Calculated properties

When a (11-20)-oriented GaAl2N2P surface (space group P3m1) (6.7-Å-thick slab) is calculated with r²SCAN+D3(BJ), the ionization potential is 5.21 eV.

We ran r²SCAN+D4 on the (010) surface of CdZn3S2Se2 (space group Cm) (4.0 Å film) and found that its ionization potential is 6.14 eV.